Pb2Si2PoO8 (R-3m) by r2SCAN+rVV10 -> D_calc 7.77 g/cm^3, energy relative to the most stable decomposition products 107 meV/atom, crystal binding energy relative to isolated atoms 5.17 eV per atom